Simulation summary

According to harmonic transition-state theory on optB88-vdW//rev-vdW-DF2, the reaction AlClI3* → AlClI2* + I* on Al-terminated Al3Ti(110) (remark: the same calculation in rev-vdW-DF2 missed its lab check on barriers; further bonds break past the saddle) has a log10 kb (s⁻¹ per site, unit coverages) at 300 °C of 5.9.
At the r²SCAN on r²SCAN+rVV10 geometries level, a C atom (bonded to 3 C and Pt) of intact adsorbed Pt(MeCp)Me3 on adsorbate-free Ru (0001) facet (coverage 0.99 × 10¹⁴ cm⁻²) (remark: partly dissociated, with a bond stretched by over 18%; at best metastable, as a reacted form is lower) shows a Q_Bader of C (ground state) of -0.02 e, a Bader charge of C with the core hole (hole charge included) of -1.15 e and an increase in the adsorbate's Bader electron population with the core hole (an overestimate of the charge transfer) of 0.79.
At the r2SCAN meta-GGA level, the C–vacancy complex (C_S–Va_S) in tungstenite (tungsten disulphide) in P6₃/mmc (2H polytype, at the measured lattice, charge 0, atom: S with 3 W at 2.37 to 2.42 Å, 3.2 Å from the defect) shows a QTAIM atomic charge of S in the ground state of -0.68 e and a change in S Bader charge relative to the perfect crystal of 0.01 e.
According to rev-vdW-DF2, the O adatom on freestanding monolayer 2H-MoS₂ under 2% biaxial tensile strain (remark: not checked against measurements) has an E_form (neutral, from O₂ gas) of -0.61 eV.
According to LC-ωPBE-D3(BJ)/SMD//B3LYP-D4, the aqueous cleavage of the In-O bond of In(OH)2(H2O)-OSn(OH)3 (a cluster model of an oxide of In, Ga, Zn or Sn, such as IGZO or ITO) by H3PO4 (3 extra explicit H2O, [etchant] = 1 M, incoming ligand coordinates to the metal first) (remark: this method missed its lab check; in ωB97M-V/SMD it lies below a neighboring minimum, so is no barrier from that side; includes the metal's uptake of water; the metal may hold too few waters; forms with a further bridge, which can be much lower, were left out) has a ΔG_TS1 relative to the sum of the isolated reactants (In–O bond making, T = 25 °C) of -82.4 kJ mol⁻¹.
At the LAK on r²SCAN geometries level, an In atom (neighbours O at 2.05, 2.06, 2.08 and 2.09 Å; nearest metal In at 3.21 Å; 2.26 Å from the defect) at an O vacancy (charge +1; the missing O was bonded to 1 In, 1 Ga and 1 Zn; nearest metals Ga at 1.7 Å, Zn at 1.9 Å, In at 2.3 Å, Ga at 2.8 Å and Ga at 3.3 Å) in reduced-density amorphous InGaZnO₄ (ρ = 5.53 g cm⁻³) (remark: not checked against measurements; a learned potential made the glass; the isotropic part lacks core polarization; this form is never the stable one in HSE06) shows a ¹¹⁵In hyperfine tensor average (Axx + Ayy + Azz)/3 of 112 MHz, a ¹¹⁵In A-tensor principal value (smallest by absolute value) of 104 MHz, a principal ¹¹⁵In hyperfine coupling constant of intermediate magnitude of 105 MHz and a largest-magnitude principal value of the ¹¹⁵In hyperfine tensor of 128 MHz.
At the r²SCAN+rVV10 level, the band of the antisymmetric Si-C stretch of CH3 bonded to Si (mixed with the rock of CH3 bonded to Si; skeletal bend at Si bonded to two C, Cl and N; one mode per cell) at the reacting site after the step N-H* + SiMe3Cl → N-SiMe2Cl* + CH4 on β-Si₃N₄(0001) (NH₂: 6.0 nm⁻², NH: 6.0 nm⁻²) (lateral cell size 1.5 nm²) (remark: not checked against measurements; the product may have lower forms) shows an integrated IR absorption intensity per cell, polarised along the surface normal of 2.1 km/mol.
At the CCSD(T)//ωB97X-D3(BJ) level, gaseous GeMe2F2 (name: difluorodimethylgermane) (remark: not checked against measurements; the ion is at best metastable) shows a vertical photodetachment energy of the anion of 2.11 eV.
According to RPBE//rev-vdW-DF2, the reaction AlCpCl* → Al(Cp)* + Cl* on Al/Ni-terminated NiAl(110) has a forward barrier Ea,fwd, referenced to the adsorbed reactant of 0.10 eV.
At the HSE06 on r²SCAN geometries level, an In atom (bonded to 6 O; 3.60 Å from the defect) at an O vacancy holding two H (charge 0; as two H on metals; the missing O was bonded to 3 In; nearest metals In at 1.9 Å, In at 2.1 Å, In at 2.1 Å, In at 3.7 Å and In at 3.7 Å) in amorphous In-Ga-O with In:Ga = 3:1 (remark: such values missed their lab check, which had only other elements; a learned potential made the glass) shows a ¹¹⁵In quadrupolar coupling constant C_Q of 166 MHz.
At the a collision-limit estimate on CCSD(T)//PBE0-D3(BJ) level, the gas-phase reaction Ge(acac)2 → Ge(acac) + acac (acac: acetylacetonato) (remark: not checked against measurements) shows an upper bound on log10(k∞/s⁻¹) at 200 °C of -16.6, an upper bound on log10(k∞/s⁻¹) at 300 °C of -10.1 and an upper bound on log10(k∞/s⁻¹) at 400 °C of -5.5.
At the B2GP-PLYP-D3(BJ)//ωB97X-D3(BJ) level, GeCl⁺ formation from gas-phase GeOCl (e⁻ + GeOCl → GeCl⁺ + O + 2e⁻) (remark: not checked against measurements) shows a thermochemical threshold at 0 K of 11.20 eV.
At the CCSD(T)//ωB97X-D3(BJ) level, the gas-phase dissociation GaMe(NH2)2 → GaMe(NH2) + NH2 (remark: not checked against measurements) shows a 0 K bond dissociation energy of 3.94 eV.
At the r²SCAN+rVV10 level, atomic F adsorbed on Cu(100), with half a layer of Cl in fourfold hollows (c(2×2)) (coverage of 0.99 × 10¹⁴ cm⁻²) shows an adsorbate net charge from Bader analysis of -0.73 e, a change in work function on adsorption (ΔΦ) of 0.25 eV and an adsorbate spin magnetic moment from Hirshfeld partitioning (absolute value) of 0.00 Bohr magnetons.
According to transition-state theory on optB88-vdW//r²SCAN+rVV10, the reaction O-H* + HfCp(OMe)3 → O-Hf(OMe)3* + CpH (HfCp(OMe)3 = (cyclopentadienyl)trimethoxohafnium) on amorphous TiO2 with 4.1 OH per nm² (1.46 nm² cell, gas at 10 Pa) (remark: r2SCAN+rVV10 missed its lab check on sticking probabilities; a higher saddle may lie on the way; one patch of a glass that a learned potential made; with estimated vibrations) has a log10 of the net turnover frequency in s⁻¹ at 150 °C, neglecting competing reactions of 3.7, a log10 of the net turnover frequency in s⁻¹ at 250 °C, neglecting competing reactions of 4.1, a log10 of the net turnover frequency in s⁻¹ at 350 °C, neglecting competing reactions of 3.6 and a log10 of the net turnover frequency in s⁻¹ at 450 °C, neglecting competing reactions of 2.4.
At the r2SCAN meta-GGA level, Ge substituting for C at the (110) antiphase boundary in cubic SiC (silicon carbide) in F4̄3m (after shear displacement parallel to the boundary plane, starting from the ideal structure, defect charge q = 0) shows a distance between germanium and its closest atom, for Ge on the site nearest the fault plane of 1.907 Å, a distance between Ge and its closest neighboring atom, far from the fault of 2.163 Å and a relaxation volume Ω_rel in the bulk-like region distant from the fault of 16.7 Å3.
According to RPBE//r²SCAN+rVV10, Ni(111) slab, initially bare, with H surface coverage of 9.6 atoms per square nanometre (lateral cell area of 0.62 nm²) (remark: its electronic state is in doubt; r2SCAN+rVV10 missed its lab check on level shifts) has an electron work function of 5.01 eV and a work function shift with respect to the unmodified surface of 0.09 eV.
According to r2SCAN meta-GGA, an O atom (neighbours Ga at 1.95 Å (which has 5 O), In at 2.08 Å (5 O), In at 2.27 Å (6 O), In at 2.39 Å (6 O)) in amorphous In-Ga-O with In:Ga = 1:1 (defect-free, melt-quenched sample 2) (remark: not checked against measurements; a learned potential made the glass) has an initial-state oxygen 1s core-electron binding energy minus its mean value in the film without defects of 0.58 eV.
At the RPBE level, O diffusion along the coincidence interface of Cu(111) with Ta-terminated WC-type TaN(0001) (surface cell ratio 4:3, misorientation 30°, ε1 = -0.6% and ε2 = -0.6% in TaN) (remark: the same calculation in r2SCAN missed its lab check; an idealized interface) shows an E(substitutional O) − E(most stable O state there) of 0.00 eV and an interstitial O energy relative to the most stable O site there of 0.07 eV.
At the PBEsol + non-self-consistent spin-orbit coupling on rescaled r²SCAN geometries level, a freestanding (111) thin film (t = 0.47 nm) of cubic Ag (elemental silver) in Fm3̄m (2 monolayers) shows a density of states at the Fermi level of 0.291 states/(eV atom).
According to binary-encounter-Bethe (BEB) theory on Hartree-Fock orbitals with an ωB97M-V threshold, gaseous Ir(O)H (name: hydridooxoiridium) (remark: not checked against measurements; Hartree-Fock's electronic state may differ from DFT's) has a kiz (Maxwellian, Te = 2 eV) of 2e-16 m³/s, a kiz (Maxwellian, Te = 3 eV) of 1.6e-15 m³/s, a kiz (Maxwellian, Te = 5 eV) of 1e-14 m³/s and a kiz (Maxwellian, Te = 10 eV) of 5.2e-14 m³/s.
According to transition-state theory on HSE06-D3(BJ)//r²SCAN+rVV10, bis(ethylcyclopentadienyl)ruthenium adsorbed on a full inhibitor layer of dichlorodimethylsilane (bound by SiMe2Cl2 + H* → SiC2H6Cl* + HCl; 2.8 per nm²) on a-SiO₂ with an OH site density of 4.1 sites/nm² (lateral cell area: 1.45 nm²) (remark: not checked against measurements; one patch of a glass that a learned potential made; the slab has a lower form; with estimated vibrations) has a log10 of the molecular desorption rate constant in s⁻¹ at 150 °C of 11.4 and a log10 of the molecular desorption rate constant in s⁻¹ at 250 °C of 12.8.
At the HSE06 hybrid DFT level, near-interfacial V_O defect with one N atom added, a-HfO₂ on a-InGaZn₄O₇ (at a depth of 1.0 Å in amorphous HfO₂ from interface 1) (remark: one site in one model; this method missed its lab check) shows a Fermi-contact term A_iso for N-14, atom of highest spin density, q = 0 of 22.3 MHz.
According to r2SCAN meta-GGA, Hf₀.₅Zr₀.₅O₂ in the tetragonal P42/nmc structure with Ca replacing 3.12% of the cations, charge-balanced by vacancies on 1.56% of the O sites (on a (111) polar-phase template at 0% epitaxial strain, in its own energetically favored orientation, one Zr₁₆Hf₁₅CaO₆₃ quasirandom configuration) (remark: not checked against measurements) has a shortest axis of the pseudocubic unit cell of 5.084 Å, a bpc (apc ≤ bpc ≤ cpc) of 5.084 Å and a long-axis lattice parameter of the pseudocubic cell of 5.214 Å.